{"formula": "NiSeO3", "sg": "Pnma", "xc": "r2SCAN+rVV10", "net magnetic moment [μB/atom]": 0.0}
{"formula": "Cr4 Nb9 S16", "sg": "#5", "xc": "DFT-r2SCAN", "remark": "the magnetic order is undecided", "net magnetic moment [μB/atom]": 0.0}